DFT results

CuIr (P4/mmm) by r²SCAN -> DOS near E<sub>F</sub> (about ±0.4 eV) 1.322 states/eV per atom, mixing energy relative to Ir and Cu in the Fm-3m structure 263.1 meV per atom
B1 HfN, W substitutional on Hf, 25% W by PBE -> DOS near E<sub>F</sub> (about ±0.4 eV) 0.385 states/eV per atom
fluorite-type CuAl<sub>2</sub> by r²SCAN -> DOS near E<sub>F</sub> (about ±0.4 eV) 0.259 states/eV per atom
trigonal AlPdY (P31m), Co substitutional on Pd (9-fold site), 1 in 9 by PBEsol -> DOS near E<sub>F</sub> (about ±0.4 eV) 0.685 states/eV per atom